According to hybrid DFT (HSE06), the vacancy–vacancy complex (V_Se–V_Zn) in zinc-blende ZnSe (space group F-43m, No. 216) (in its lowest form at each charge) (remark: it may have changed its form; not checked against measurements) has a (+1/0) transition level above the valence band maximum under -2% biaxial (001) in-plane strain, for the lowest-energy orientation of 0.071 eV.